{"compound": "aqueous conversion of [Bi(SO4)(H2O)6]⁺ (capped trigonal prismatic, singlet, ligand bound by 1 sulfuryl O) to [Bi(SO4)(H2O)6]⁺ (square antiprismatic, singlet, ligand bound by 2 sulfuryl O)", "system": "ligand, in any protonation state: sulfate", "method": "r²SCAN-D4/SMD//B3LYP-D4 with no outer waters", "remark": "not checked against measurements", "standard-state Gibbs free energy change (25 °C) [kJ/mol]": 3.7}
{"compound": "aqueous conversion of [In(C2H3N3)(OH)(H2O)4]²⁺ (octahedral, singlet, ligand bound by 1 ring N, protonated at ring N) to [In(C2H3N3)(OH)(H2O)5]²⁺ (pentagonal bipyramidal, singlet, ligand bound by 1 ring N, protonated at ring N)", "system": "balanced by liquid water; ligand, in any protonation state: 1,2,4-triazole", "method": "ωB97M-V/SMD//B3LYP-D4 with 12 explicit outer waters and a learned potential's vibrations", "remark": "not checked against measurements; unsure by about 10 kJ/mol", "standard-state Gibbs free energy change (25 °C) [kJ/mol]": 3.0}
{"compound": "aqueous conversion of [Fe(C2H3N3)(H2O)5]³⁺ (octahedral, sextet, ligand bound by 1 ring N, protonated at ring N) to [Fe(C2H3N3)(H2O)6]³⁺ (pentagonal bipyramidal, sextet, ligand bound by 1 ring N, protonated at ring N)", "system": "balanced by liquid water; ligand, in any protonation state: 1,2,4-triazole", "method": "ωB97M-V/SMD//B3LYP-D4 with no outer waters", "remark": "not checked against measurements", "standard-state Gibbs free energy change (25 °C) [kJ/mol]": 34.3}
{"compound": "aqueous conversion of [Hf(NH2O)(OH)(H2O)5]²⁺ (distorted dodecahedral, singlet, ligand bound by 1 O on N and 1 amine N) to [Hf(NH2OH)(OH)2(H2O)4]²⁺ (pentagonal bipyramidal, singlet, ligand bound by 1 O on N, protonated at amine N)", "system": "balanced by liquid water; ligand, in any protonation state: hydroxylamine", "method": "PBE0-D3(BJ)/SMD//B3LYP-D4 with no outer waters", "remark": "not checked against measurements", "standard-state Gibbs free energy change (25 °C) [kJ/mol]": -11.5}
{"compound": "aqueous conversion of [In(C4H5O6)(H2O)5]²⁺ (octahedral, singlet, ligand bound by 1 carboxyl O, protonated at alcohol O ×2 and carboxyl O) to [In(C4H5O6)(H2O)4]²⁺ (octahedral, singlet, ligand bound by 1 alcohol OH and 1 carboxyl O, protonated at alcohol O, carboxyl O and coordinated alcohol O)", "system": "balanced by liquid water; ligand, in any protonation state: L-tartrate", "method": "PBE0-D3(BJ)/SMD//B3LYP-D4 with no outer waters", "remark": "not checked against measurements", "standard-state Gibbs free energy change (25 °C) [kJ/mol]": 1.0}
{"compound": "the aqueous conversion of [Fe(C4H3O6)(H2O)3] (octahedral, sextet, ligand bound by 1 alcohol O and 2 carboxyl O, protonated at alcohol O) to [Fe(C4H4O6)(OH)(H2O)4] (octahedral, sextet, ligand bound by 1 carboxyl O, protonated at alcohol O ×2)", "system": "balanced by liquid water; ligand, in any protonation state: L-tartrate", "method": "ωB97M-V/SMD//B3LYP-D4 with no outer waters", "remark": "not checked against measurements", "standard-state Gibbs free energy change (25 °C) [kJ/mol]": 30.3}
{"compound": "the aqueous conversion of [ReO2(O2)(OH)(H2O)] (roughly octahedral, singlet, ligand bound by 2 O) to [ReO3(HO2)] (tetrahedral, singlet, ligand bound by 1 O, protonated at O)", "system": "balanced by liquid water; ligand, in any protonation state: peroxide", "method": "r²SCAN-D4/SMD//B3LYP-D4 with no outer waters", "remark": "not checked against measurements", "standard-state Gibbs free energy change (25 °C) [kJ/mol]": 0.5}
{"compound": "aqueous conversion of [Co(C2H3N4)(H2O)5]⁺ (octahedral, quartet, ligand bound by 1 ring N) to [Co(C2H4N4)(OH)(H2O)4]⁺ (octahedral, quartet, ligand bound by 1 ring N, protonated at ring N)", "system": "balanced by liquid water; ligand, in any protonation state: 3-amino-1,2,4-triazole", "method": "ωB97M-V/SMD//B3LYP-D4 with no outer waters", "remark": "not checked against measurements", "standard-state Gibbs free energy change (25 °C) [kJ/mol]": 8.5}
{"compound": "aqueous conversion of [Ti(HCO3)(OH)3(H2O)2] (distorted octahedral, singlet, ligand bound by 1 O, protonated at O) to [Ti(CO3)(OH)2(H2O)2] (octahedral, singlet, ligand bound by 2 O)", "system": "balanced by liquid water; ligand, in any protonation state: carbonate", "method": "PBE0-D3(BJ)/SMD//B3LYP-D4 with no outer waters", "remark": "not checked against measurements", "standard-state Gibbs free energy change (25 °C) [kJ/mol]": -4.3}
{"compound": "the aqueous conversion of [Co(C3H5NO2S)(H2O)3] (octahedral, quartet, ligand bound by 1 amine N, 1 carboxyl O and 1 thiol S) to [Co(C3H5NO2S)(H2O)4] (octahedral, quartet, ligand bound by 1 amine N and 1 thiol S)", "system": "balanced by liquid water; ligand, in any protonation state: L-cysteinate", "method": "LC-ωPBE-D3(BJ)/SMD//B3LYP-D4 with no outer waters", "remark": "not checked against measurements", "standard-state Gibbs free energy change (25 °C) [kJ/mol]": 19.2}
{"compound": "aqueous conversion of [WO(C2H2O3)(OH)2(H2O)] (distorted octahedral, singlet, ligand bound by 1 alcohol O and 1 carboxyl O) to [WO2(C2H3O3)(OH)(H2O)] (octahedral, singlet, ligand bound by 1 alcohol OH and 1 carboxyl O, protonated at coordinated alcohol O)", "system": "balanced by liquid water; ligand, in any protonation state: glycolate", "method": "LC-ωPBE-D3(BJ)/SMD//B3LYP-D4 with no outer waters", "remark": "not checked against measurements", "standard-state Gibbs free energy change (25 °C) [kJ/mol]": 12.0}
{"compound": "aqueous conversion of [BiCl5(H2O)]²⁻ (octahedral, singlet) to [BiCl5]²⁻ (square pyramidal, singlet)", "system": "any H2O consumed or released counted as liquid water", "method": "ωB97M-V/SMD//B3LYP-D4 with no outer waters", "remark": "not checked against measurements", "standard-state Gibbs free energy change (25 °C) [kJ/mol]": -4.2}